DFT results

1. Ir (Fm-3m), interstitial P, under 1 bar each of PH3 and H2, if no compound forms: PBEsol on rescaled r2SCAN geometries (remark: not checked against measurements; the small cell strains the interstitial, raising its energy) log10 of the solubility in P atoms per host atom (100 °C) -45.4, log10 of the solubility in P atoms per host atom (400 °C) -25.1, log10 of the solubility in P atoms per host atom (800 °C) -15.5